Na₂ScSbSe₂S₂ (P2/m, #10) by r2SCAN (remark: doubtful) → conduction-band effective mass 0.78 mₑ
Hg₃Zn₅S₇Se (P3m1, #156) by BEEF-vdW → conduction-band effective mass 0.10 mₑ
SrAsP2 (P-1) by TASK → conduction-band effective mass 0.40 mₑ
Ba₃ZrTi₂O₉ (Pmm2, #25), (010) biaxial strain, ε = +1% by PBEsol → conduction-band effective mass 0.73 mₑ